Relaxed structures from a DFT study of an O vacancy near the interface of monoclinic ZrO2(001) on amorphous SiO2

They can include metastable forms and reference structures, such as a clean host or a free molecule. Learned potentials proposed many of the starting structures, and made any amorphous part.

A periodic cell (O177Si39Zr50), relaxed in r2SCAN:
266
Lattice="11.5549 0 0 0.1303 11.6515 0 0 0 26.6745" pbc="T T T"
O 0.716 4.072 0.008
O 10.769 1.811 0.072
O 8.301 8.851 0.058
O 3.604 11.317 0.103
O 2.843 8.57 0.169
O 6.069 4.245 0.383
O 0.564 9.369 0.407
O 2.825 2.199 0.464
O 7.568 0.279 0.629
O 9.778 5.138 0.615
O 5.599 7.151 0.629
Zr 5.803 11.467 0.721
Zr 3.737 6.83 1.07
Zr 10.152 9.247 1.134
Zr 7.797 4.448 1.224
Zr 0.889 2.265 1.272
Zr 9.24 0.858 1.388
Zr 4.757 3.172 1.422
Zr 0.065 5.638 1.432
Zr 6.985 8.03 1.64
Zr 2.458 10.15 1.569
O 1.272 0.303 1.835
O 8.38 2.669 1.871
O 3.728 4.94 1.86
O 10.633 7.431 1.893
O 6.046 9.803 1.95
O 5.515 1.421 2.404
O 7.824 6.195 2.448
O 10.241 10.807 2.426
O 0.901 3.84 2.539
O 3.37 8.445 2.6
O 1.724 6.362 2.727
O 10.946 1.747 2.772
O 8.706 8.767 2.788
O 3.933 11.007 2.802
O 6.334 3.981 2.897
O 3.465 2.819 3.221
O 1.226 9.774 3.227
O 8.215 0.538 3.296
O 10.455 5.202 3.273
O 5.904 7.577 3.408
Zr 0.257 0.014 3.711
Zr 2.625 4.676 3.698
Zr 9.584 7.009 3.73
Zr 7.224 2.289 3.756
Zr 4.929 9.405 3.782
Zr 4.017 1.051 4.051
Zr 1.805 7.982 4.123
Zr 10.955 3.414 4.164
Zr 6.377 5.705 4.175
Zr 8.734 10.401 4.161
O 1.983 0.719 4.484
O 4.364 5.384 4.531
O 11.33 7.639 4.547
O 8.951 3.044 4.555
O 6.741 10.045 4.556
O 5.904 1.312 5.081
O 1.312 3.665 5.126
O 8.278 5.976 5.13
O 10.633 10.649 5.078
O 3.688 8.305 5.185
O 11.274 1.476 5.388
O 2.084 6.13 5.411
O 9.055 8.44 5.436
O 4.442 10.797 5.392
O 6.684 3.795 5.455
O 3.625 2.091 5.926
O 1.384 9.076 5.912
O 10.582 4.438 5.992
O 8.345 11.435 5.972
O 6.005 6.681 6.053
Zr 1.616 1.746 6.35
Zr 8.56 4.082 6.411
Zr 3.969 6.4 6.413
Zr 10.959 8.688 6.385
Zr 6.332 11.044 6.376
Zr 9.994 0.424 6.755
Zr 5.358 2.77 6.764
Zr 0.783 5.1 6.816
Zr 7.766 7.404 6.822
Zr 3.136 9.724 6.776
O 2.197 11.548 7.118
O 9.081 2.268 7.213
O 4.44 4.584 7.215
O 6.807 9.204 7.183
O 11.43 6.914 7.27
O 6.248 1.066 7.72
O 10.966 10.365 7.685
O 1.661 3.389 7.761
O 8.636 5.71 7.812
O 4.032 8.027 7.811
O 0.117 1.287 8.019
O 4.835 10.597 7.998
O 7.091 3.643 8.069
O 2.473 5.96 8.077
O 9.445 8.248 8.1
O 1.994 9.358 8.533
O 8.876 0.077 8.568
O 4.28 2.443 8.591
O 11.226 4.741 8.669
O 6.698 7.078 8.733
Zr 7.983 1.888 8.986
Zr 3.348 4.249 9.043
Zr 5.718 8.878 9.019
Zr 1.11 11.198 8.958
Zr 10.315 6.571 9.14
Zr 4.732 0.606 9.353
Zr 0.156 2.924 9.437
Zr 9.449 9.915 9.408
Zr 7.155 5.252 9.493
Zr 2.513 7.621 9.502
O 2.731 0.22 9.765
O 7.458 9.588 9.816
O 5.142 4.915 9.948
O 9.72 2.426 9.977
O 0.534 7.162 9.983
O 6.628 0.853 10.327
O 11.329 10.214 10.265
O 2.026 3.204 10.376
O 9.021 5.427 10.464
O 4.442 7.802 10.458
O 0.471 0.997 10.63
O 7.403 3.318 10.618
O 5.189 10.313 10.593
O 2.855 5.646 10.693
O 9.769 7.98 10.813
O 4.343 1.644 11.148
O 2.115 8.957 11.152
O 9.026 11.072 11.2
O 11.331 3.922 11.329
Zr 2.322 1.226 11.632
O 6.752 6.191 11.61
Zr 9.28 3.664 11.687
Zr 4.745 5.975 11.713
Zr 7.115 10.556 11.697
Zr 0.105 8.349 11.782
Zr 10.682 0.008 11.913
Zr 6.169 2.229 11.872
Zr 3.862 9.564 11.973
Zr 1.563 4.645 12.104
Zr 8.473 7.108 12.485
O 7.596 8.851 12.48
O 3.053 11.256 12.457
O 5.027 3.882 12.581
O 1.474 6.964 12.622
O 11.053 9.938 12.775
O 9.692 1.683 12.928
O 7.255 0.703 12.975
O 2.561 2.931 12.956
O 7.657 3.116 13.149
O 4.007 7.814 13.097
O 0.691 0.657 13.241
O 9.435 4.997 13.181
O 5.502 10.631 13.168
O 3.299 5.479 13.347
O 10.568 7.146 13.28
Si 4.026 3.127 13.641
O 4.772 1.61 13.719
O 0.477 4.858 13.725
Si 2.717 6.969 13.657
Si 8.287 1.741 13.752
Si 10.673 5.655 14.019
Si 5.044 0.056 14.331
O 1.574 9.898 14.332
O 8.143 7.014 14.477
Si 0.832 11.377 14.553
O 3.973 3.639 15.128
O 2.261 7.471 15.133
O 3.946 11.095 15.146
O 10.874 11.13 15.135
O 8.21 1.701 15.376
O 6.141 0.259 15.488
O 10.492 5.449 15.615
Si 1.589 8.871 15.608
O 9.033 9.222 15.619
O 1.534 0.381 15.8
Si 8.318 7.769 15.879
O 11.597 8.753 16.052
Si 10.42 9.887 16.087
Si 6.898 1.396 16.334
Si 2.926 11.178 16.379
O 6.002 2.745 16.551
Si 4.619 3.61 16.596
O 6.874 7.957 16.558
O 2.457 9.655 16.746
O 4.814 5.158 16.997
Si 10.371 5.942 17.146
O 9.17 7.018 17.067
O 3.485 2.941 17.522
O 3.443 0.282 17.639
O 0.208 6.625 17.613
O 10.273 10.455 17.577
O 7.225 0.778 17.79
O 4.648 7.756 17.752
Si 6.145 8.395 17.916
O 6.335 9.991 18.019
Si 4.245 6.214 18.095
O 10.115 4.776 18.281
O 2.658 6.081 18.264
Si 3.069 1.667 18.407
O 1.49 1.649 18.713
Si 7.062 11.194 18.826
Si 1.216 6.464 18.861
Si 10.11 10.721 19.148
O 6.709 7.782 19.322
O 10.77 0.427 19.519
O 4.981 5.798 19.47
O 8.513 10.806 19.466
O 3.972 1.759 19.726
Si 10.808 4.447 19.741
O 1.311 7.842 19.683
O 0.634 5.296 19.818
Si 0.369 1.495 19.877
O 11.158 2.899 19.983
O 10.822 9.523 19.983
O 5.997 11.55 19.989
Si 6.207 6.531 20.22
O 7.438 5.518 20.41
Si 0.716 9.053 20.545
O 1.811 10.262 20.498
Si 4.814 0.853 20.758
O 9.854 4.848 20.983
O 1.166 1.049 21.238
O 3.662 0.043 21.608
O 5.771 1.84 21.59
Si 8.396 5.034 21.621
Si 2.186 11.384 21.626
O 5.625 6.942 21.685
O 0.543 8.616 22.101
O 7.784 3.621 22.202
O 5.285 4.341 22.169
Si 6.266 3.087 22.472
Si 5.197 5.839 22.797
O 8.436 6.199 22.763
O 1.681 10.761 23.061
O 3.722 6.037 23.37
Si 0.784 9.443 23.467
O 6.091 2.536 23.992
O 6.214 5.918 24.052
Si 7.635 6.685 24.106
O 10.905 9.801 24.138
O 1.688 4.907 24.311
O 7.336 8.264 24.277
O 10.352 0.664 24.365
O 0.307 2.749 24.448
O 1.486 8.533 24.6
O 8.425 10.549 24.566
O 3.621 1.369 24.655
Si 3.219 5.227 24.683
O 10.628 5.002 24.787
Si 9.958 10.873 24.879
Si 4.835 2.444 24.985
O 4.077 3.874 24.986
Si 0.458 4.243 25.065
Si 11.416 1.457 25.258
O 8.473 6.266 25.411
Si 7.504 9.463 25.356
O 1.249 0.699 25.714
Si 9.255 4.814 25.685
O 6.158 10.159 25.878
Si 2.845 0.956 26.022
O 3.325 6.123 25.984
Si 1.383 8.244 26.187
O 5.296 1.836 26.44
O 10.095 10.91 26.5
O 0.8 6.812 26.602

A periodic cell (O177Si39Zr50, charge -1, net moment 1 μB), relaxed in r2SCAN:
266
Lattice="11.5549 0 0 0.1303 11.6515 0 0 0 26.6745" pbc="T T T"
O 0.709 4.072 0.002
O 10.741 1.838 0.065
O 3.574 11.315 0.098
O 2.86 8.538 0.157
O 6.084 4.231 0.39
O 0.588 9.367 0.429
O 2.83 2.211 0.479
O 7.551 0.28 0.632
O 9.773 5.193 0.601
O 5.673 7.114 0.554
Zr 5.792 11.451 0.719
Zr 3.84 6.847 1.072
Zr 10.069 9.167 1.111
Zr 7.824 4.436 1.223
Zr 0.877 2.258 1.261
Zr 9.246 0.815 1.378
Zr 4.768 3.175 1.432
Zr 0.081 5.65 1.449
Zr 2.433 10.129 1.546
Zr 7.091 8.007 1.569
O 1.269 0.299 1.83
O 8.393 2.659 1.866
O 3.771 4.96 1.892
O 6.064 9.78 1.905
O 10.698 7.41 1.974
O 5.515 1.421 2.408
O 10.229 10.797 2.432
O 0.915 3.824 2.538
O 7.85 6.157 2.474
O 3.364 8.435 2.582
O 10.943 1.741 2.765
O 1.722 6.339 2.759
O 8.687 8.745 2.845
O 3.95 10.993 2.78
O 6.34 3.97 2.903
O 3.474 2.811 3.229
O 1.243 9.771 3.245
O 8.201 0.525 3.294
O 10.451 5.168 3.277
O 5.867 7.527 3.341
Zr 7.228 2.275 3.746
Zr 2.638 4.667 3.698
Zr 9.6 6.99 3.74
Zr 4.957 9.376 3.729
Zr 0.375 11.645 3.689
Zr 4.019 1.028 4.034
Zr 1.809 7.972 4.116
Zr 8.755 10.391 4.144
Zr 10.962 3.396 4.156
Zr 6.381 5.708 4.151
O 1.982 0.71 4.477
O 6.75 10.019 4.549
O 8.957 3.026 4.562
O 4.373 5.355 4.556
O 11.346 7.605 4.589
O 5.904 1.293 5.078
O 1.313 3.649 5.131
O 8.278 5.958 5.145
O 10.645 10.627 5.09
O 3.695 8.287 5.168
O 11.272 1.458 5.386
O 2.095 6.112 5.427
O 4.448 10.774 5.376
O 6.689 3.771 5.462
O 9.07 8.42 5.461
O 3.629 2.075 5.928
O 1.396 9.06 5.923
O 10.588 4.429 5.997
O 6.011 6.695 6.039
O 8.351 11.426 5.971
Zr 1.621 1.731 6.333
Zr 8.564 4.071 6.401
Zr 3.981 6.389 6.402
Zr 10.97 8.672 6.391
Zr 6.338 11.03 6.351
Zr 9.998 0.408 6.746
Zr 5.362 2.755 6.752
Zr 0.788 5.085 6.809
Zr 7.774 7.391 6.815
Zr 3.15 9.711 6.752
O 2.203 11.534 7.117
O 9.091 2.257 7.221
O 4.454 4.576 7.227
O 6.819 9.197 7.189
O 11.441 6.899 7.292
O 6.256 1.057 7.718
O 10.972 10.358 7.695
O 1.668 3.38 7.764
O 8.642 5.7 7.821
O 4.041 8.023 7.807
O 0.126 1.277 8.019
O 4.843 10.591 7.991
O 7.1 3.635 8.072
O 2.482 5.952 8.085
O 9.455 8.236 8.116
O 2.003 9.347 8.533
O 8.879 0.064 8.571
O 4.286 2.431 8.594
O 11.229 4.725 8.678
O 6.694 7.064 8.734
Zr 1.119 11.185 8.947
Zr 7.99 1.877 8.976
Zr 3.355 4.238 9.036
Zr 5.724 8.87 9.006
Zr 10.324 6.558 9.139
Zr 4.742 0.595 9.341
Zr 0.164 2.909 9.43
Zr 9.454 9.907 9.403
Zr 7.163 5.24 9.484
Zr 2.517 7.612 9.489
O 2.741 0.207 9.769
O 7.465 9.571 9.824
O 9.727 2.412 9.986
O 5.149 4.905 9.954
O 0.54 7.154 9.992
O 6.633 0.841 10.326
O 11.332 10.202 10.269
O 2.029 3.191 10.379
O 9.021 5.418 10.474
O 4.441 7.791 10.457
O 0.479 0.984 10.628
O 7.408 3.308 10.618
O 5.195 10.303 10.589
O 2.858 5.631 10.696
O 9.773 7.967 10.827
O 4.351 1.634 11.149
O 2.116 8.956 11.153
O 9.029 11.066 11.203
O 11.337 3.914 11.334
Zr 2.331 1.217 11.624
O 6.755 6.191 11.619
Zr 9.287 3.658 11.682
Zr 4.75 5.97 11.704
Zr 7.119 10.545 11.693
Zr 0.11 8.347 11.779
Zr 10.686 0.002 11.906
Zr 6.175 2.221 11.864
Zr 3.86 9.559 11.963
Zr 1.568 4.635 12.097
Zr 8.48 7.101 12.479
O 7.607 8.847 12.491
O 3.059 11.252 12.467
O 5.033 3.873 12.583
O 1.477 6.962 12.621
O 11.06 9.938 12.781
O 9.696 1.671 12.935
O 7.255 0.697 12.977
O 2.565 2.924 12.957
O 7.662 3.11 13.149
O 4.006 7.822 13.103
O 0.691 0.653 13.242
O 9.444 4.99 13.186
O 5.506 10.621 13.169
O 3.308 5.48 13.345
O 10.573 7.145 13.29
Si 4.031 3.119 13.637
O 4.771 1.601 13.726
Si 8.288 1.735 13.749
O 0.489 4.856 13.728
Si 2.72 6.966 13.653
Si 10.684 5.651 14.019
Si 5.045 0.046 14.328
O 1.575 9.891 14.335
O 8.141 7.008 14.482
Si 0.831 11.37 14.548
O 3.977 3.638 15.124
O 2.261 7.463 15.134
O 10.877 11.124 15.144
O 3.952 11.081 15.153
O 8.205 1.698 15.377
O 6.139 0.25 15.491
O 10.503 5.449 15.618
Si 1.588 8.863 15.607
O 9.034 9.217 15.63
O 1.536 0.374 15.796
Si 8.315 7.764 15.88
O 11.598 8.745 16.054
Si 10.422 9.881 16.093
Si 6.894 1.39 16.333
Si 2.924 11.169 16.377
O 5.996 2.738 16.557
Si 4.613 3.603 16.595
O 6.873 7.963 16.566
O 2.454 9.647 16.748
O 4.804 5.15 17.009
Si 10.369 5.941 17.146
O 9.159 7.007 17.07
O 3.473 2.932 17.513
O 3.434 0.274 17.642
O 0.193 6.638 17.63
O 10.278 10.447 17.584
O 4.642 7.752 17.748
O 7.222 0.774 17.791
Si 6.137 8.394 17.922
O 6.323 9.991 18.033
Si 4.232 6.213 18.098
O 10.118 4.768 18.276
O 2.643 6.088 18.261
Si 3.06 1.66 18.404
O 1.482 1.647 18.715
Si 7.057 11.195 18.833
Si 1.206 6.472 18.871
Si 10.109 10.721 19.154
O 6.691 7.78 19.33
O 10.763 0.431 19.522
O 4.954 5.805 19.481
O 8.51 10.803 19.466
O 3.966 1.76 19.72
Si 10.801 4.449 19.744
O 1.308 7.846 19.697
O 0.627 5.299 19.823
Si 0.365 1.496 19.884
O 11.156 2.902 19.99
O 10.823 9.528 19.993
O 5.998 11.565 19.999
Si 6.184 6.531 20.231
O 7.413 5.51 20.4
O 1.813 10.267 20.509
Si 0.717 9.059 20.563
Si 4.812 0.87 20.764
O 9.837 4.857 20.971
O 1.163 1.052 21.242
O 3.661 0.058 21.613
O 5.764 1.876 21.578
Si 8.382 5.057 21.617
Si 2.185 11.389 21.64
O 5.611 6.949 21.695
O 0.541 8.625 22.115
O 7.778 3.648 22.216
O 5.281 4.363 22.205
Si 6.262 3.104 22.489
O 8.426 6.257 22.718
Si 5.205 5.862 22.836
O 1.679 10.768 23.07
O 3.738 6.07 23.423
Si 0.774 9.451 23.49
O 6.09 2.522 23.993
O 6.254 5.956 24.061
Si 7.649 6.778 24.071
O 10.893 9.814 24.142
O 7.289 8.35 24.19
O 1.695 4.9 24.308
O 10.363 0.672 24.352
O 0.269 2.777 24.432
O 8.418 10.621 24.507
O 1.483 8.539 24.61
O 3.609 1.38 24.659
Si 3.217 5.227 24.712
O 10.631 5.041 24.778
Si 9.948 10.893 24.89
Si 4.835 2.441 24.993
O 4.095 3.88 24.973
Si 0.448 4.262 25.066
Si 11.396 1.487 25.257
Si 7.442 9.562 25.272
O 8.549 6.419 25.351
O 1.237 0.756 25.732
Si 9.246 4.931 25.672
O 6.093 10.281 25.758
Si 2.84 0.972 26.034
O 3.299 6.084 26.036
Si 1.379 8.239 26.202
O 5.286 1.837 26.444
O 10.085 10.941 26.504
O 0.761 6.813 26.585
O 8.199 8.964 26.638

A periodic cell (O177Si39Zr50, charge -2), relaxed in r2SCAN:
266
Lattice="11.5549 0 0 0.1303 11.6515 0 0 0 26.6745" pbc="T T T"
O 8.284 8.849 0.043
O 10.832 1.784 0.088
O 0.716 4.125 0.068
O 3.62 11.29 0.119
O 2.816 8.531 0.179
O 2.798 2.165 0.401
O 6.001 4.253 0.383
O 0.553 9.374 0.421
O 7.554 0.269 0.591
O 9.725 5.128 0.597
O 5.58 7.155 0.635
Zr 5.822 11.473 0.721
Zr 3.719 6.822 1.109
Zr 10.138 9.246 1.138
Zr 7.743 4.433 1.214
Zr 9.281 0.858 1.352
Zr 4.707 3.143 1.412
Zr 11.577 5.625 1.437
Zr 0.938 2.263 1.458
Zr 6.974 8.027 1.646
Zr 2.456 10.139 1.586
O 1.265 0.271 1.833
O 8.258 2.637 1.815
O 3.731 4.934 1.897
O 10.615 7.437 1.895
O 6.05 9.804 1.956
O 5.473 1.422 2.393
O 7.796 6.183 2.447
O 10.232 10.788 2.423
O 0.883 3.994 2.579
O 3.403 8.453 2.598
O 10.649 1.767 2.681
O 1.758 6.421 2.699
O 8.687 8.76 2.788
O 3.928 11.003 2.827
O 6.29 3.978 2.905
O 3.347 2.774 3.171
O 1.247 9.779 3.239
O 8.161 0.501 3.268
O 10.411 5.204 3.266
O 5.894 7.571 3.412
Zr 0.265 0.141 3.658
Zr 7.232 2.273 3.723
Zr 2.598 4.692 3.692
Zr 9.59 6.984 3.718
Zr 4.939 9.413 3.785
Zr 3.994 1.047 4.059
Zr 11.021 3.321 4.116
Zr 1.802 8.015 4.104
Zr 8.752 10.408 4.143
Zr 6.372 5.692 4.167
O 11.329 7.651 4.546
O 2.05 0.619 4.605
O 8.935 3.014 4.553
O 4.362 5.373 4.552
O 6.754 10.03 4.571
O 5.902 1.314 5.082
O 8.269 5.972 5.133
O 10.627 10.667 5.095
O 1.372 3.65 5.173
O 3.688 8.308 5.186
O 11.285 1.497 5.401
O 2.073 6.136 5.405
O 9.053 8.435 5.445
O 4.469 10.785 5.417
O 6.679 3.811 5.459
O 3.646 2.124 5.936
O 1.389 9.081 5.935
O 10.603 4.425 5.978
O 8.347 11.461 5.963
O 6.001 6.698 6.056
Zr 1.643 1.745 6.337
Zr 8.592 4.069 6.36
Zr 3.966 6.406 6.393
Zr 10.96 8.704 6.362
Zr 6.353 11.051 6.363
Zr 10.012 0.413 6.727
Zr 5.38 2.777 6.749
Zr 0.779 5.088 6.786
Zr 7.771 7.401 6.803
Zr 3.141 9.735 6.765
O 9.101 2.267 7.222
O 4.451 4.595 7.231
O 6.825 9.209 7.201
O 2.246 11.562 7.19
O 11.421 6.912 7.262
O 6.263 1.078 7.727
O 10.987 10.369 7.702
O 1.674 3.398 7.793
O 8.646 5.714 7.806
O 4.041 8.041 7.814
O 0.133 1.289 8.027
O 4.856 10.604 8.015
O 7.108 3.645 8.062
O 2.479 5.975 8.073
O 9.45 8.257 8.106
O 2.002 9.358 8.545
O 8.876 0.069 8.561
O 4.288 2.442 8.603
O 11.225 4.737 8.672
O 6.699 7.074 8.738
Zr 7.998 1.886 8.96
Zr 3.349 4.25 9.02
Zr 5.729 8.88 9.006
Zr 1.124 11.201 8.957
Zr 10.327 6.571 9.109
Zr 4.743 0.609 9.345
Zr 0.172 2.923 9.423
Zr 9.457 9.919 9.392
Zr 7.171 5.245 9.458
Zr 2.519 7.622 9.477
O 2.752 0.194 9.814
O 7.472 9.576 9.834
O 5.156 4.918 9.95
O 9.735 2.419 9.988
O 0.539 7.177 9.976
O 6.635 0.847 10.327
O 11.328 10.208 10.277
O 2.035 3.193 10.394
O 9.02 5.429 10.463
O 4.438 7.797 10.461
O 0.484 0.993 10.636
O 7.411 3.317 10.608
O 5.204 10.307 10.602
O 2.854 5.638 10.681
O 9.773 7.973 10.824
O 4.357 1.641 11.165
O 2.113 8.979 11.156
O 9.029 11.084 11.199
O 11.341 3.936 11.328
Zr 2.336 1.223 11.634
O 6.76 6.21 11.624
Zr 9.291 3.674 11.662
Zr 4.759 5.984 11.68
Zr 7.124 10.552 11.691
Zr 0.109 8.363 11.764
Zr 10.685 0.009 11.9
Zr 6.184 2.232 11.854
Zr 3.851 9.582 11.962
Zr 1.578 4.642 12.084
Zr 8.487 7.111 12.461
O 7.63 8.862 12.503
O 3.072 11.273 12.511
O 5.041 3.879 12.574
O 1.479 6.974 12.604
O 11.062 9.95 12.786
O 9.704 1.681 12.936
O 7.26 0.709 12.978
O 2.571 2.934 12.969
O 7.67 3.124 13.143
O 3.999 7.858 13.113
O 0.686 0.66 13.249
O 9.453 5.002 13.173
O 5.518 10.626 13.174
O 3.317 5.5 13.325
O 10.58 7.159 13.29
Si 4.043 3.128 13.63
Si 2.72 6.981 13.635
O 4.775 1.61 13.743
Si 8.294 1.749 13.739
O 0.501 4.869 13.725
Si 10.692 5.66 14.003
Si 5.047 0.051 14.326
O 1.573 9.888 14.334
O 8.142 7.004 14.476
Si 0.827 11.366 14.543
O 4.011 3.676 15.11
O 2.251 7.455 15.125
O 3.964 11.075 15.163
O 10.876 11.123 15.152
O 8.211 1.709 15.37
O 6.144 0.25 15.49
O 10.501 5.446 15.604
Si 1.582 8.854 15.598
O 9.025 9.216 15.634
O 1.537 0.364 15.795
Si 8.312 7.757 15.87
O 11.591 8.737 16.048
Si 10.419 9.874 16.088
Si 6.904 1.391 16.323
Si 2.923 11.155 16.372
O 6.004 2.735 16.564
Si 4.623 3.603 16.585
O 6.872 7.942 16.568
O 2.449 9.633 16.744
O 4.817 5.14 17.032
Si 10.367 5.935 17.128
O 9.161 7.004 17.064
O 3.467 2.913 17.473
O 3.426 0.254 17.646
O 0.192 6.63 17.615
O 10.278 10.432 17.584
O 4.639 7.748 17.747
O 7.243 0.767 17.778
Si 6.138 8.385 17.919
O 6.335 9.982 18.021
Si 4.228 6.211 18.102
O 10.117 4.759 18.256
O 2.639 6.076 18.25
Si 3.058 1.655 18.382
O 1.479 1.653 18.692
Si 7.066 11.191 18.817
Si 1.202 6.465 18.857
Si 10.111 10.712 19.151
O 6.681 7.778 19.335
O 10.765 0.424 19.51
O 4.931 5.815 19.497
O 8.512 10.798 19.464
O 3.969 1.771 19.694
Si 10.794 4.441 19.725
O 1.307 7.842 19.677
O 0.618 5.296 19.812
Si 0.367 1.493 19.865
O 11.154 2.896 19.97
O 10.822 9.522 19.996
O 5.999 11.567 19.97
Si 6.173 6.53 20.239
O 7.397 5.499 20.387
O 1.814 10.266 20.474
Si 0.724 9.054 20.551
Si 4.814 0.874 20.735
O 9.822 4.841 20.946
O 1.172 1.051 21.216
O 3.667 0.052 21.573
O 5.765 1.874 21.55
Si 8.37 5.038 21.6
Si 2.192 11.385 21.61
O 5.609 6.946 21.705
O 0.567 8.615 22.102
O 7.767 3.632 22.2
O 5.274 4.359 22.183
Si 6.247 3.097 22.479
O 8.42 6.236 22.697
Si 5.193 5.849 22.838
O 1.699 10.758 23.032
O 3.724 6.052 23.416
Si 0.786 9.46 23.473
O 6.063 2.511 23.974
O 6.249 5.928 24.054
Si 7.665 6.716 24.076
O 10.891 9.836 24.081
O 7.348 8.289 24.244
O 1.654 4.935 24.332
O 10.378 0.696 24.384
O 0.481 2.689 24.536
O 3.625 1.31 24.643
O 1.475 8.564 24.612
O 8.426 10.567 24.551
Si 3.19 5.213 24.71
O 10.595 4.832 24.773
O 4.046 3.842 24.929
Si 9.96 10.902 24.866
Si 4.805 2.411 24.98
Si 0.476 4.2 25.129
Si 11.496 1.405 25.314
O 8.565 6.303 25.328
Si 7.501 9.48 25.349
O 1.272 0.502 25.635
Si 9.218 4.799 25.679
O 6.141 10.152 25.848
Si 2.82 0.893 26.008
O 3.312 6.067 26.031
Si 1.349 8.24 26.201
O 5.297 1.835 26.426
O 10.098 10.895 26.48
O 0.724 6.822 26.559
